Relaxed structures from a DFT study of Pt on Ge's site in Ge4Se3S (P-1)

They can include metastable forms and reference structures, such as a clean host or a free molecule. Learned potentials proposed many of the starting structures, and made any amorphous part.

A periodic cell (Ge31PtS8Se24, charge -2), relaxed in r2SCAN+rVV10 with forces of up to 0.15 eV/Å left:
64
Lattice="-11.7588 0.0165 -0.0215 3.5389 -2.9523 -10.8487 -3.7098 -11.5476 0.0072" pbc="T T T"
Ge -6.943 -7.569 -9.56
Ge -4.657 -4.671 -9.568
Ge -11.71 -13.448 -9.53
Ge -5.911 -13.421 -9.527
Ge -9.267 -10.536 -9.462
Ge -1.023 -7.677 -9.508
Ge 1.386 -4.827 -9.467
Ge -3.376 -10.61 -9.413
Se -2.468 -13.841 -9.231
Se -5.91 -10.897 -9.206
Se -0.024 -10.904 -9.225
Se -3.508 -8.094 -9.169
Se -9.441 -7.999 -9.244
Se -1.14 -5.155 -9.227
Se -7.096 -5.091 -9.174
Se -8.405 -13.701 -9.128
S -4.078 -5.147 -7.155
S -8.836 -10.844 -7.057
S -9.996 -5.137 -7.093
S -2.929 -10.981 -7.05
Se -0.609 -8.017 -7.003
Se -6.492 -7.948 -7.042
Se -1.714 -2.233 -7.043
Se -7.656 -2.104 -7.034
Ge -1.717 -4.776 -6.755
Ge -12.29 -10.558 -6.741
Ge -6.445 -10.478 -6.714
Ge -9.858 -7.543 -6.716
Ge -4 -7.509 -6.699
Ge 0.819 -1.87 -6.729
Ge -8.841 -13.246 -6.602
Ge -7.655 -4.599 -6.501
Ge -11.208 -4.011 -4.335
S -8.847 -3.932 -4.259
Ge -10.165 -9.775 -4.176
Ge -2.041 -6.952 -4.162
Ge -6.885 -12.604 -4.07
Ge -4.354 -9.738 -4.118
Ge -7.963 -6.821 -4.077
Se -10.22 -12.275 -3.992
Ge -5.523 -3.868 -3.994
Se -11.308 -6.554 -3.881
Se -4.281 -12.247 -3.829
S -1.959 -9.362 -3.797
S -7.807 -9.32 -3.789
Se -5.427 -6.433 -3.844
S -3.116 -3.481 -3.804
Pt -8.66 -2.165 -2.833
Se -11.785 -3.558 -1.789
Se -10.739 -9.354 -1.67
Se -2.481 -6.399 -1.667
Se -4.866 -9.318 -1.644
Se -8.37 -6.347 -1.619
Se -3.6 -0.641 -1.617
Ge -13.262 -9.573 -1.453
Ge -2.549 -3.861 -1.461
Se -5.86 -3.586 -1.487
Ge -6.257 -1.055 -1.532
Ge -7.401 -9.669 -1.429
Ge -10.831 -6.811 -1.378
Ge -4.969 -6.782 -1.362
Ge -0.269 -1.078 -1.329
Se -9.552 -0.522 -1.305
Ge -8.421 -3.738 -1.025

A periodic cell (Ge31PtS8Se24, charge -2), relaxed in r2SCAN+rVV10 with forces of up to 0.13 eV/Å left:
64
Lattice="-11.7588 0.0165 -0.0215 3.5389 -2.9523 -10.8487 -3.7098 -11.5476 0.0072" pbc="T T T"
Ge -11.746 -13.424 -9.619
Ge -1.057 -7.65 -9.552
Ge -6.964 -7.611 -9.588
Ge -9.299 -10.534 -9.468
Ge -4.559 -4.756 -9.526
Ge 1.364 -4.767 -9.496
Se -2.436 -13.817 -9.441
Ge -5.77 -13.466 -9.422
Ge -3.352 -10.609 -9.361
Se -3.543 -8.056 -9.261
Se -1.168 -5.127 -9.264
Se -8.314 -13.786 -9.219
Se -5.876 -10.932 -9.205
Se -0.05 -10.891 -9.221
Se -9.446 -8.002 -9.229
Se -7.065 -5.103 -9.209
S -8.818 -10.899 -7.095
Se -6.497 -7.979 -7.077
S -10.014 -5.061 -7.09
S -4.065 -5.137 -7.131
Se -7.626 -2.147 -7.091
S -2.928 -10.89 -6.997
Se -0.628 -7.982 -7.033
Se -1.672 -2.232 -6.926
Ge -3.986 -7.533 -6.769
Ge -8.807 -13.31 -6.715
Ge -12.298 -10.513 -6.715
Ge -6.433 -10.508 -6.73
Ge -9.889 -7.483 -6.707
Ge -1.675 -4.771 -6.743
Ge -7.672 -4.628 -6.587
Ge 0.945 -1.806 -6.589
Ge -7.022 -12.66 -4.161
Ge -10.157 -9.836 -4.161
Ge -1.95 -7.029 -4.163
Ge -7.911 -6.945 -4.152
Ge 0.278 -4.037 -4.181
Pt -10.389 -1.786 -4.223
Ge -4.279 -9.675 -4.132
Ge -5.525 -3.903 -4.145
Se -10.081 -12.322 -3.962
S -8.978 -3.703 -4.048
Se -11.234 -6.72 -3.856
Se -5.408 -6.456 -3.875
S -1.922 -9.395 -3.761
S -7.775 -9.33 -3.808
S -3.162 -3.513 -3.809
Se -4.351 -12.142 -3.597
Se -4.824 -9.294 -1.654
Se -8.344 -6.453 -1.67
Se -2.48 -6.432 -1.672
Ge -8.591 -3.89 -1.675
Se -6.054 -3.583 -1.677
Se -9.391 -0.747 -1.739
Se -3.505 -0.666 -1.665
Se -10.66 -9.495 -1.637
Se -11.882 -3.637 -1.644
Ge -6.076 -1.012 -1.505
Ge -13.187 -9.834 -1.373
Ge -7.327 -9.687 -1.407
Ge -10.819 -6.963 -1.386
Ge -4.968 -6.781 -1.379
Ge -2.632 -3.909 -1.43
Ge -0.012 -1.125 -1.024

A periodic cell (Ge31PtS8Se24, charge -1, atomic moments summing to 0.7 μB), relaxed in r2SCAN+rVV10 with forces of up to 0.11 eV/Å left:
64
Lattice="-11.7588 0.0165 -0.0215 3.5389 -2.9523 -10.8487 -3.7098 -11.5476 0.0072" pbc="T T T"
Ge -11.688 -13.431 -9.562
Ge -6.964 -7.621 -9.573
Ge -5.793 -13.426 -9.461
Ge -9.298 -10.532 -9.46
Ge -1.076 -7.64 -9.53
Ge -3.419 -10.534 -9.439
Ge -4.499 -4.783 -9.44
Ge 1.399 -4.801 -9.426
Se -8.309 -13.791 -9.212
Se -2.401 -13.826 -9.211
Se -5.929 -10.897 -9.211
Se -0.047 -10.9 -9.204
Se -9.457 -8.001 -9.223
Se -3.576 -8.01 -9.226
Se -7.029 -5.105 -9.225
Se -1.139 -5.116 -9.218
S -8.845 -10.892 -7.082
S -2.973 -10.884 -7.061
Se -6.517 -7.953 -7.052
S -9.967 -5.103 -7.057
S -4.058 -5.116 -7.071
Se -7.585 -2.159 -7.051
Se -0.638 -7.997 -7.019
Se -1.66 -2.189 -6.942
Ge -8.787 -13.306 -6.724
Ge -12.328 -10.521 -6.718
Ge -6.46 -10.489 -6.718
Ge -9.881 -7.53 -6.699
Ge -4.004 -7.531 -6.717
Ge -7.589 -4.678 -6.672
Ge -1.653 -4.75 -6.711
Ge -2.865 -13.253 -6.642
Pt -10.302 -1.685 -4.268
Ge -10.147 -9.84 -4.163
Ge -7.917 -6.924 -4.152
Ge 0.35 -4.016 -4.156
Ge -7.185 -12.604 -4.104
Ge -4.35 -9.643 -4.078
Ge -2.005 -6.942 -4.14
Ge -5.555 -3.904 -4.102
S -8.976 -3.659 -4.015
Se -10.016 -12.343 -3.898
S -7.783 -9.322 -3.792
S -1.977 -9.322 -3.795
Se -11.27 -6.654 -3.842
Se -5.422 -6.46 -3.847
S -3.201 -3.459 -3.796
Se -4.363 -12.138 -3.699
Se -9.438 -0.756 -1.979
Se -10.71 -9.473 -1.667
Se -8.378 -6.426 -1.673
Se -2.499 -6.4 -1.652
Se -11.922 -3.609 -1.652
Se -4.863 -9.265 -1.6
Ge -8.617 -3.854 -1.622
Se -6.071 -3.569 -1.631
Se -3.518 -0.624 -1.585
Ge -13.24 -9.814 -1.485
Ge -7.379 -9.635 -1.402
Ge -10.848 -6.939 -1.366
Ge -2.675 -3.871 -1.433
Ge -6.082 -1.011 -1.411
Ge -4.991 -6.746 -1.342
Ge -0.079 -1.091 -1.189

A periodic cell (Ge31PtS8Se24, charge +2), relaxed in HSE06:
64
Lattice="-11.7588 0.0165 -0.0215 3.5389 -2.9523 -10.8487 -3.7098 -11.5476 0.0072" pbc="T T T"
Ge -11.813 -13.421 -9.477
Ge -3.488 -10.529 -9.452
Ge -6.95 -7.61 -9.52
Ge -5.804 -13.42 -9.423
Ge -9.341 -10.601 -9.379
Ge -1.054 -7.773 -9.412
Ge -4.458 -4.79 -9.346
Ge 1.385 -4.815 -9.327
Se -5.984 -10.898 -9.171
Se -9.453 -8.062 -9.207
Se -3.571 -8.017 -9.165
Se -8.302 -13.81 -9.1
Se -1.1 -5.244 -9.081
Se -6.988 -5.085 -9.141
Se -0.106 -10.99 -8.89
Se -2.44 -13.84 -8.831
S -8.853 -10.899 -7.038
S -3.12 -10.847 -6.999
Se -6.538 -7.963 -7.024
S -9.923 -5.285 -7.034
S -4.017 -5.136 -7
Se -7.543 -2.307 -6.995
Se -1.632 -2.209 -6.885
Se -0.63 -8.21 -6.849
Ge -6.491 -10.486 -6.682
Ge -9.829 -7.694 -6.696
Ge -4.017 -7.54 -6.67
Ge -8.71 -13.293 -6.601
Ge -7.555 -4.908 -6.624
Ge -1.634 -4.775 -6.616
Ge -0.838 -10.68 -6.513
Ge -2.925 -13.129 -6.439
Pt -12.456 -12.844 -5.021
Ge -10.226 -9.707 -4.17
Ge -7.911 -6.914 -4.157
Ge -11.246 -3.966 -4.242
Se -10.152 -12.297 -4.072
Ge -4.501 -9.616 -4.065
Ge -2.078 -6.82 -4.132
Ge -5.448 -3.95 -4.087
S -8.847 -3.523 -4.081
Ge -3.261 -1.113 -4.05
Se -4.476 -12.201 -3.924
S -2.09 -9.217 -3.871
Se -11.283 -6.472 -3.88
S -7.872 -9.321 -3.794
Se -5.4 -6.503 -3.815
S -3.087 -3.506 -3.752
Se -13.109 -12.236 -2.619
Se -11.791 -3.562 -1.776
Ge -13.301 -9.872 -1.692
Se -10.808 -9.362 -1.717
Se -8.41 -6.33 -1.704
Se -4.947 -9.355 -1.561
Se -2.49 -6.432 -1.625
Ge -8.528 -3.767 -1.613
Se -5.99 -3.56 -1.637
Ge 0.051 -1.048 -1.617
Se -3.691 -0.632 -1.592
Ge -6.221 -1.042 -1.481
Ge -7.491 -9.644 -1.421
Ge -10.892 -6.798 -1.386
Ge -2.572 -3.892 -1.41
Ge -4.999 -6.807 -1.326

A periodic cell (Ge31PtS8Se24, charge +1, net moment 1 μB), relaxed in HSE06:
64
Lattice="-11.7588 0.0165 -0.0215 3.5389 -2.9523 -10.8487 -3.7098 -11.5476 0.0072" pbc="T T T"
Ge -11.831 -13.4 -9.462
Ge -6.957 -7.622 -9.513
Ge -5.842 -13.433 -9.434
Ge -9.353 -10.604 -9.384
Ge -3.477 -10.543 -9.439
Ge -1.058 -7.745 -9.415
Ge -4.478 -4.794 -9.356
Ge 1.383 -4.8 -9.349
Se -5.985 -10.903 -9.192
Se -9.459 -8.064 -9.212
Se -3.575 -8.019 -9.178
Se -8.347 -13.814 -9.118
Se -1.115 -5.21 -9.124
Se -7.005 -5.094 -9.146
Se -2.469 -13.828 -8.892
Se -0.111 -10.968 -8.903
S -8.842 -10.905 -7.045
S -3.13 -10.853 -7.013
Se -6.536 -7.971 -7.02
S -9.934 -5.261 -7.041
S -4.035 -5.146 -7.015
Se -7.556 -2.295 -6.965
Se -0.653 -8.144 -6.873
Se -1.698 -2.207 -6.919
Ge -6.474 -10.502 -6.704
Ge -9.863 -7.673 -6.701
Ge -4.014 -7.548 -6.687
Ge -1.649 -4.76 -6.655
Ge -8.709 -13.297 -6.613
Ge -7.571 -4.897 -6.629
Ge -0.837 -10.659 -6.482
Ge -2.936 -13.166 -6.431
Pt -12.419 -12.874 -4.97
Ge -10.192 -9.74 -4.168
Ge -11.237 -3.974 -4.237
Ge -4.491 -9.619 -4.07
Ge -7.919 -6.908 -4.134
Ge -2.081 -6.813 -4.126
Ge -5.45 -3.938 -4.088
Ge -3.255 -1.1 -4.059
Se -10.069 -12.282 -4.01
S -8.861 -3.612 -4.039
Se -4.46 -12.191 -3.919
S -2.082 -9.215 -3.873
Se -11.29 -6.479 -3.874
S -7.848 -9.316 -3.778
Se -5.406 -6.49 -3.812
S -3.089 -3.507 -3.75
Se -9.368 -0.711 -2.609
Se -11.8 -3.555 -1.769
Ge -13.288 -9.889 -1.695
Se -10.798 -9.364 -1.716
Se -8.4 -6.365 -1.671
Se -4.928 -9.337 -1.564
Se -2.49 -6.427 -1.618
Ge -8.538 -3.797 -1.61
Se -5.996 -3.554 -1.64
Ge 0.068 -1.04 -1.614
Se -3.634 -0.638 -1.582
Ge -6.171 -1.026 -1.462
Ge -7.463 -9.652 -1.404
Ge -10.887 -6.811 -1.381
Ge -2.575 -3.882 -1.409
Ge -4.997 -6.795 -1.322

A periodic cell (Ge31PtS8Se24), relaxed in HSE06 with forces of up to 0.15 eV/Å left:
64
Lattice="-11.7588 0.0165 -0.0215 3.5389 -2.9523 -10.8487 -3.7098 -11.5476 0.0072" pbc="T T T"
Ge -6.955 -7.606 -9.56
Ge -11.673 -13.409 -9.493
Ge -5.792 -13.407 -9.465
Ge -9.294 -10.516 -9.453
Ge -3.438 -10.528 -9.479
Ge -1.071 -7.649 -9.511
Ge -4.48 -4.786 -9.4
Ge 1.393 -4.809 -9.359
Se -8.291 -13.79 -9.18
Se -5.942 -10.884 -9.217
Se -0.045 -10.893 -9.194
Se -9.45 -7.986 -9.229
Se -3.568 -8.014 -9.202
Se -7.015 -5.083 -9.233
Se -1.132 -5.122 -9.194
Se -2.389 -13.823 -8.977
S -8.848 -10.884 -7.083
S -2.975 -10.883 -7.087
S -4.041 -5.13 -7.053
Se -0.639 -8 -7.008
Se -6.53 -7.943 -7.047
S -9.951 -5.141 -7.038
Se -7.556 -2.162 -7.034
Se -1.672 -2.188 -6.925
Ge -8.783 -13.287 -6.717
Ge -12.313 -10.514 -6.723
Ge -6.471 -10.476 -6.725
Ge -9.874 -7.562 -6.712
Ge -4.017 -7.535 -6.704
Ge -1.648 -4.774 -6.703
Ge -7.567 -4.701 -6.695
Ge -2.982 -13.176 -6.635
Pt -10.253 -1.618 -4.311
Ge -10.102 -9.839 -4.17
Ge -7.899 -6.921 -4.16
Ge -7.21 -12.596 -4.069
Ge -4.366 -9.59 -4.068
Ge -2.014 -6.898 -4.124
Ge 0.401 -4.085 -4.145
Ge -5.541 -3.923 -4.097
S -8.97 -3.624 -4.062
Se -9.928 -12.342 -3.892
S -7.76 -9.312 -3.797
S -1.996 -9.282 -3.821
Se -11.271 -6.638 -3.844
Se -5.407 -6.47 -3.831
S -3.204 -3.441 -3.771
Se -4.295 -12.082 -3.737
Se -9.449 -0.833 -2.107
Se -10.737 -9.481 -1.694
Se -8.381 -6.411 -1.692
Se -11.893 -3.604 -1.67
Ge -13.261 -9.852 -1.581
Se -4.875 -9.282 -1.576
Se -2.501 -6.4 -1.643
Ge -8.599 -3.841 -1.648
Se -6.053 -3.575 -1.632
Se -3.481 -0.615 -1.534
Ge -7.392 -9.626 -1.425
Ge -10.845 -6.933 -1.369
Ge -2.655 -3.867 -1.428
Ge -6.03 -1.029 -1.4
Ge -4.991 -6.761 -1.33
Ge -0.085 -1.101 -1.251

A periodic cell (Ge31PtS8Se24, charge -1, net moment 1 μB), relaxed in HSE06:
64
Lattice="-11.7588 0.0165 -0.0215 3.5389 -2.9523 -10.8487 -3.7098 -11.5476 0.0072" pbc="T T T"
Ge -6.986 -7.669 -9.501
Ge -5.868 -13.483 -9.445
Ge -11.883 -13.34 -9.45
Ge -9.395 -10.617 -9.376
Ge -1.05 -7.651 -9.409
Ge -4.528 -4.841 -9.403
Ge 1.332 -4.686 -9.397
Ge -3.374 -10.612 -9.326
Se -8.421 -13.855 -9.239
Se -5.919 -10.933 -9.236
Se -9.476 -8.077 -9.192
Se -3.556 -8.054 -9.203
Se -7.052 -5.135 -9.19
Se -1.176 -5.093 -9.222
Se -2.524 -13.761 -8.897
Se -0.104 -10.925 -8.838
S -8.763 -10.993 -7.063
S -9.964 -5.183 -7.07
S -4.088 -5.182 -7.061
Se -6.514 -8.026 -7.026
Se -7.561 -2.294 -6.975
Se -1.871 -2.197 -6.967
S -3.103 -10.832 -6.917
Se -0.703 -7.909 -6.923
Ge -6.396 -10.577 -6.764
Ge -9.969 -7.577 -6.696
Ge -4.003 -7.581 -6.735
Ge -7.607 -4.863 -6.676
Ge -1.709 -4.718 -6.734
Ge -4.913 -1.843 -6.736
Ge -12.536 -10.622 -6.259
Ge -2.878 -13.163 -6.222
Pt -12.406 -12.879 -4.995
Ge -10.108 -9.832 -4.177
Ge -2.068 -6.831 -4.16
Ge -11.196 -4.039 -4.23
Ge -7.015 -12.634 -4.084
Ge -4.464 -9.645 -4.113
Ge -7.945 -6.907 -4.093
Ge -5.507 -3.929 -4.084
S -8.862 -3.801 -3.95
Se -9.97 -12.322 -3.915
Se -4.448 -12.195 -3.915
S -2.056 -9.236 -3.877
Se -11.299 -6.541 -3.854
S -7.791 -9.332 -3.753
Se -5.434 -6.478 -3.805
S -3.14 -3.499 -3.769
Se -9.347 -0.748 -2.614
Se -11.824 -3.561 -1.774
Ge -13.256 -9.943 -1.687
Se -10.769 -9.417 -1.73
Se -4.879 -9.328 -1.592
Se -8.382 -6.478 -1.604
Se -2.5 -6.417 -1.643
Ge -8.558 -3.905 -1.585
Se -6.012 -3.585 -1.625
Ge 0.083 -1.048 -1.61
Se -3.55 -0.661 -1.578
Ge -7.399 -9.676 -1.379
Ge -10.873 -6.89 -1.353
Ge -2.598 -3.87 -1.433
Ge -6.101 -1.042 -1.408
Ge -4.991 -6.794 -1.321

A periodic cell (Ge31PtS8Se24, charge -2), relaxed in HSE06:
64
Lattice="-11.7588 0.0165 -0.0215 3.5389 -2.9523 -10.8487 -3.7098 -11.5476 0.0072" pbc="T T T"
Ge -5.915 -13.472 -9.482
Ge -11.887 -13.335 -9.492
Ge -6.993 -7.684 -9.496
Ge -9.404 -10.621 -9.377
Ge -1.048 -7.592 -9.411
Ge -4.548 -4.847 -9.418
Ge 1.316 -4.647 -9.43
Se -8.477 -13.863 -9.293
Ge -3.35 -10.622 -9.276
Se -1.2 -5.027 -9.261
Se -5.908 -10.916 -9.236
Se -9.477 -8.079 -9.19
Se -3.549 -8.052 -9.202
Se -7.068 -5.149 -9.219
Se -2.551 -13.734 -8.988
Se -0.101 -10.916 -8.874
S -8.75 -11.017 -7.063
S -4.105 -5.187 -7.073
S -9.969 -5.131 -7.084
Se -6.51 -8.03 -7.022
Se -0.715 -7.791 -6.957
Se -7.573 -2.289 -7.005
Se -1.981 -2.18 -7.022
S -3.071 -10.84 -6.879
Ge -6.387 -10.587 -6.767
Ge -1.735 -4.685 -6.763
Ge -4.869 -1.872 -6.771
Ge -4 -7.584 -6.741
Ge -10.007 -7.521 -6.703
Ge -7.617 -4.835 -6.704
Ge -2.861 -13.185 -6.192
Ge -12.496 -10.637 -6.185
Pt -12.424 -12.867 -5.043
Ge -10.054 -9.859 -4.165
Ge -2.064 -6.843 -4.158
Ge -11.168 -4.074 -4.22
Ge -7.059 -12.612 -4.077
Ge -4.464 -9.655 -4.116
Ge -7.947 -6.912 -4.063
Ge -5.53 -3.919 -4.078
Se -9.94 -12.345 -3.852
Se -4.458 -12.19 -3.908
S -2.054 -9.239 -3.867
S -8.838 -3.879 -3.897
Se -11.303 -6.583 -3.837
Se -5.439 -6.469 -3.79
S -3.164 -3.48 -3.773
S -7.737 -9.346 -3.721
Se -9.347 -0.759 -2.641
Se -11.83 -3.557 -1.769
Ge -13.248 -9.973 -1.681
Se -10.761 -9.444 -1.722
Se -4.849 -9.317 -1.585
Se -8.371 -6.529 -1.564
Se -2.496 -6.4 -1.644
Ge -8.555 -3.954 -1.555
Se -6.009 -3.605 -1.61
Ge 0.085 -1.044 -1.612
Se -3.517 -0.668 -1.559
Ge -2.602 -3.852 -1.439
Ge -6.068 -1.056 -1.358
Ge -7.36 -9.682 -1.343
Ge -10.868 -6.927 -1.336
Ge -4.98 -6.788 -1.302

A periodic cell (Ge31PtS8Se24, charge +2), relaxed in DD-RSH-CAM:
64
Lattice="-11.7588 0.0165 -0.0215 3.5389 -2.9523 -10.8487 -3.7098 -11.5476 0.0072" pbc="T T T"
Ge -11.812 -13.421 -9.494
Ge -3.482 -10.532 -9.454
Ge -6.951 -7.61 -9.535
Ge -5.809 -13.422 -9.441
Ge -9.339 -10.605 -9.39
Ge -1.056 -7.768 -9.431
Ge -4.454 -4.793 -9.353
Ge 1.386 -4.816 -9.338
Se -5.985 -10.897 -9.169
Se -9.455 -8.062 -9.206
Se -3.576 -8.014 -9.166
Se -8.309 -13.81 -9.103
Se -1.102 -5.239 -9.082
Se -6.988 -5.084 -9.142
Se -0.106 -10.985 -8.902
Se -2.443 -13.845 -8.838
S -8.858 -10.9 -7.041
S -3.118 -10.848 -6.997
Se -6.541 -7.963 -7.029
S -9.925 -5.282 -7.037
S -4.019 -5.135 -6.999
Se -7.547 -2.303 -7.002
Se -0.637 -8.194 -6.866
Se -1.65 -2.204 -6.9
Ge -6.497 -10.488 -6.673
Ge -9.836 -7.69 -6.688
Ge -4.016 -7.538 -6.661
Ge -8.716 -13.294 -6.591
Ge -7.557 -4.901 -6.612
Ge -1.637 -4.766 -6.606
Ge -0.832 -10.671 -6.507
Ge -2.932 -13.136 -6.427
Pt -12.45 -12.851 -5.009
Ge -10.225 -9.71 -4.177
Ge -7.91 -6.917 -4.168
Ge -11.239 -3.97 -4.249
Se -10.134 -12.295 -4.06
Ge -4.501 -9.615 -4.075
Ge -2.075 -6.825 -4.147
Ge -5.45 -3.948 -4.093
S -8.845 -3.538 -4.072
Ge -3.264 -1.109 -4.05
Se -4.471 -12.206 -3.928
S -2.089 -9.223 -3.874
Se -11.279 -6.478 -3.876
S -7.872 -9.325 -3.796
Se -5.396 -6.506 -3.813
S -3.087 -3.502 -3.754
Se -13.108 -12.234 -2.604
Se -11.79 -3.566 -1.772
Ge -13.304 -9.868 -1.683
Se -10.806 -9.364 -1.712
Se -8.406 -6.337 -1.702
Se -4.945 -9.359 -1.557
Se -2.488 -6.43 -1.629
Ge -8.53 -3.77 -1.603
Se -5.987 -3.561 -1.633
Ge 0.049 -1.047 -1.607
Se -3.673 -0.632 -1.579
Ge -6.212 -1.038 -1.469
Ge -7.492 -9.642 -1.415
Ge -10.89 -6.799 -1.372
Ge -2.575 -3.887 -1.404
Ge -4.999 -6.808 -1.314

A periodic cell (Ge31PtS8Se24, charge +1, net moment 1 μB), relaxed in DD-RSH-CAM:
64
Lattice="-11.7588 0.0165 -0.0215 3.5389 -2.9523 -10.8487 -3.7098 -11.5476 0.0072" pbc="T T T"
Ge -11.83 -13.4 -9.481
Ge -6.958 -7.621 -9.524
Ge -5.845 -13.434 -9.448
Ge -9.349 -10.608 -9.393
Ge -3.475 -10.546 -9.445
Ge -1.059 -7.742 -9.431
Ge -4.474 -4.798 -9.361
Ge 1.385 -4.802 -9.358
Se -5.988 -10.901 -9.193
Se -9.462 -8.064 -9.214
Se -3.58 -8.019 -9.178
Se -8.352 -13.815 -9.12
Se -1.118 -5.205 -9.129
Se -7.004 -5.092 -9.148
Se -2.472 -13.83 -8.897
Se -0.111 -10.962 -8.915
S -8.846 -10.904 -7.045
S -3.13 -10.853 -7.013
Se -6.54 -7.968 -7.021
S -9.935 -5.259 -7.041
S -4.036 -5.144 -7.011
Se -7.563 -2.291 -6.975
Se -0.659 -8.13 -6.882
Se -1.706 -2.203 -6.924
Ge -6.477 -10.502 -6.696
Ge -9.868 -7.67 -6.692
Ge -4.015 -7.546 -6.677
Ge -8.716 -13.296 -6.603
Ge -7.572 -4.89 -6.618
Ge -1.649 -4.757 -6.648
Ge -0.833 -10.648 -6.48
Ge -2.943 -13.168 -6.425
Pt -12.421 -12.876 -4.968
Ge -10.191 -9.745 -4.175
Ge -11.228 -3.977 -4.243
Ge -4.491 -9.617 -4.077
Ge -7.919 -6.911 -4.143
Ge -2.08 -6.816 -4.137
Ge -5.451 -3.937 -4.094
Ge -3.257 -1.099 -4.063
Se -10.062 -12.289 -4.005
S -8.855 -3.625 -4.03
Se -4.455 -12.194 -3.92
S -2.08 -9.218 -3.874
Se -11.286 -6.483 -3.872
S -7.848 -9.32 -3.781
Se -5.402 -6.494 -3.811
S -3.088 -3.506 -3.754
Se -9.37 -0.708 -2.599
Se -11.799 -3.558 -1.766
Ge -13.291 -9.885 -1.685
Se -10.797 -9.367 -1.711
Se -8.394 -6.372 -1.667
Se -4.926 -9.34 -1.56
Se -2.488 -6.427 -1.619
Ge -8.539 -3.799 -1.6
Se -5.992 -3.557 -1.635
Ge 0.066 -1.039 -1.602
Se -3.624 -0.639 -1.575
Ge -6.167 -1.026 -1.451
Ge -7.465 -9.65 -1.398
Ge -10.885 -6.812 -1.368
Ge -2.578 -3.879 -1.403
Ge -4.997 -6.795 -1.311

A periodic cell (Ge31PtS8Se24), relaxed in DD-RSH-CAM with forces of up to 0.16 eV/Å left:
64
Lattice="-11.7588 0.0165 -0.0215 3.5389 -2.9523 -10.8487 -3.7098 -11.5476 0.0072" pbc="T T T"
Ge -6.957 -7.607 -9.572
Ge -11.673 -13.413 -9.509
Ge -5.796 -13.409 -9.475
Ge -9.29 -10.518 -9.458
Ge -3.436 -10.528 -9.486
Ge -1.073 -7.65 -9.521
Ge -4.478 -4.788 -9.402
Ge 1.396 -4.814 -9.368
Se -8.299 -13.788 -9.179
Se -5.944 -10.884 -9.219
Se -0.044 -10.893 -9.198
Se -9.454 -7.985 -9.229
Se -3.572 -8.011 -9.202
Se -7.018 -5.082 -9.235
Se -1.133 -5.121 -9.196
Se -2.391 -13.825 -8.995
S -8.851 -10.882 -7.079
S -2.975 -10.88 -7.087
Se -0.643 -7.997 -7.008
Se -6.533 -7.939 -7.048
S -9.954 -5.138 -7.036
S -4.042 -5.128 -7.048
Se -7.562 -2.156 -7.038
Se -1.675 -2.185 -6.925
Ge -8.786 -13.285 -6.706
Ge -12.312 -10.513 -6.718
Ge -6.472 -10.475 -6.717
Ge -9.874 -7.558 -6.701
Ge -4.018 -7.533 -6.693
Ge -1.648 -4.773 -6.694
Ge -7.571 -4.697 -6.684
Ge -2.98 -13.177 -6.64
Pt -10.251 -1.618 -4.3
Ge -10.105 -9.839 -4.179
Ge -7.899 -6.922 -4.171
Ge -11.347 -4.077 -4.172
Ge -7.207 -12.595 -4.078
Ge -4.371 -9.594 -4.076
Ge -2.016 -6.902 -4.137
Ge -5.538 -3.922 -4.103
S -8.961 -3.627 -4.062
Se -9.935 -12.349 -3.891
S -7.761 -9.314 -3.802
S -1.998 -9.287 -3.824
Se -11.268 -6.642 -3.842
Se -5.402 -6.474 -3.832
S -3.2 -3.44 -3.776
Se -4.301 -12.088 -3.736
Se -9.444 -0.827 -2.095
Se -10.735 -9.481 -1.692
Se -8.376 -6.412 -1.69
Se -11.887 -3.607 -1.669
Ge -13.262 -9.846 -1.573
Se -4.874 -9.282 -1.573
Se -2.497 -6.399 -1.645
Ge -8.598 -3.839 -1.644
Se -6.048 -3.576 -1.627
Se -3.479 -0.615 -1.532
Ge -7.395 -9.623 -1.421
Ge -10.841 -6.932 -1.355
Ge -2.654 -3.863 -1.425
Ge -6.03 -1.028 -1.39
Ge -4.989 -6.76 -1.319
Ge -0.083 -1.101 -1.238

A periodic cell (Ge31PtS8Se24, charge -1, net moment 1 μB), relaxed in DD-RSH-CAM:
64
Lattice="-11.7588 0.0165 -0.0215 3.5389 -2.9523 -10.8487 -3.7098 -11.5476 0.0072" pbc="T T T"
Ge -5.864 -13.484 -9.457
Ge -11.881 -13.341 -9.469
Ge -6.987 -7.669 -9.514
Ge -9.389 -10.618 -9.383
Ge -1.054 -7.655 -9.423
Ge -4.522 -4.844 -9.407
Ge 1.336 -4.693 -9.406
Ge -3.374 -10.614 -9.337
Se -8.418 -13.854 -9.24
Se -5.922 -10.934 -9.238
Se -9.479 -8.077 -9.193
Se -3.562 -8.053 -9.204
Se -7.051 -5.133 -9.195
Se -1.177 -5.095 -9.225
Se -2.526 -13.763 -8.904
Se -0.103 -10.918 -8.849
S -8.765 -10.991 -7.061
S -9.965 -5.184 -7.067
S -4.087 -5.18 -7.055
Se -6.519 -8.021 -7.028
Se -7.564 -2.289 -6.988
Se -1.865 -2.194 -6.964
S -3.109 -10.828 -6.92
Se -0.709 -7.915 -6.922
Ge -6.398 -10.576 -6.756
Ge -9.967 -7.578 -6.684
Ge -4.005 -7.579 -6.724
Ge -7.606 -4.856 -6.668
Ge -1.706 -4.722 -6.725
Ge -4.92 -1.841 -6.727
Ge -12.54 -10.602 -6.269
Ge -2.896 -13.161 -6.227
Pt -12.416 -12.863 -5.005
Ge -10.105 -9.836 -4.181
Ge -2.069 -6.835 -4.168
Ge -11.187 -4.042 -4.234
Ge -7.02 -12.633 -4.091
Ge -4.464 -9.644 -4.119
Ge -7.947 -6.906 -4.1
Ge -5.508 -3.928 -4.089
Se -9.966 -12.327 -3.908
Se -4.447 -12.197 -3.912
S -2.055 -9.239 -3.877
Se -11.297 -6.545 -3.853
S -8.855 -3.81 -3.945
S -7.788 -9.332 -3.757
Se -5.431 -6.481 -3.806
S -3.141 -3.499 -3.771
Se -9.351 -0.745 -2.604
Se -11.823 -3.565 -1.77
Ge -13.258 -9.942 -1.673
Se -10.767 -9.421 -1.725
Se -4.876 -9.328 -1.586
Se -8.376 -6.486 -1.597
Se -2.498 -6.416 -1.642
Ge -8.56 -3.908 -1.578
Se -6.01 -3.588 -1.619
Ge 0.081 -1.046 -1.593
Se -3.54 -0.664 -1.574
Ge -7.399 -9.676 -1.374
Ge -2.601 -3.865 -1.427
Ge -6.097 -1.041 -1.397
Ge -10.87 -6.892 -1.34
Ge -4.992 -6.793 -1.312
